DFT results

r²SCAN gives La2Pd6B in P-3m1 a states at the Fermi level per eV per atom of its element (La 5d) of 0.28, a states at the Fermi level per eV per atom of its element (La 4f) of 0.029, a states at the Fermi level per eV per atom of its element (Pd 4d) of 0.090 and a states at the Fermi level per eV per atom of its element (B 2p) of 0.27.

r²SCAN predicts that Y2ScAuN in P4/mmm has a states at the Fermi level per eV per atom of its element (Y 4d) of 0.56, a states at the Fermi level per eV per atom of its element (Sc 3d) of 0.60, a states at the Fermi level per eV per atom of its element (Au 5d) of 0.086 and a states at the Fermi level per eV per atom of its element (N 2p) of 0.013.